DFT results

Formula, Space group, Theory, Result
cubic Fe13Pt3, Pm-3m, r²SCAN, calculated bandgap 0.00 eV
orthorhombic SnP4O12, Pbcn, r²SCAN, Wulff shape elongation 1.189; flatness of the crystal's equilibrium form 1.09; relative area of the most exposed facet family in the Wulff construction 54 %; mean surface energy of the equilibrium morphology 0.75 J/m²; nanoparticle formation energy (size 5 nm) -2.078 eV atom⁻¹; Wulff crystal sphericity 0.86